First-principles data

crystal  case  method  remark  result
amorphous In-Ga-Zn oxide (In:Ga:Zn = 2:1:2)  In atom (bonded to 6 O; 3.74 Å from the defect) at interstitial H (charge -1; as a hydroxyl; nearest metals In at 2.6 Å, Zn at 2.6 Å, Zn at 2.6 Å, In at 2.7 Å and In at 2.8 Å)  DFT-r2SCAN  not checked against measurements; a learned potential made the glass; it may ionize in a larger cell; metals trap two of the electrons, and in HSE06 such forms are almost never as stable as charge +1; without the cell's charged background, about 0.2 eV higher per unit of positive charge; with the core hole its sign may differ  In 1s BE shift (initial state only) vs. mean In BE of the defect-free film -0.06 eV; In 1s BE shift (initial state only, same atom, defective minus pristine) -0.07 eV
the reaction Ni(CH2CHCH2)2(g) + 2 SiH3N(CH3)2(g) → NiSi2(s) + CH3CHCH2(g) + 2 HN(CH3)2(g) + CH2CCH2(g) + 2 H2(g)  -  r²SCAN+rVV10//rev-vdW-DF2  this method missed its lab check, putting depositions too far uphill  reaction energy (electronic) -0.62 eV; reaction free energy ΔG(T = 200 °C, pi = 1 bar for each gas) -2.48 eV; reaction free energy ΔG(T = 300 °C, pi = 1 bar for each gas) -2.86 eV; reaction free energy ΔG(T = 400 °C, pi = 1 bar for each gas) -3.25 eV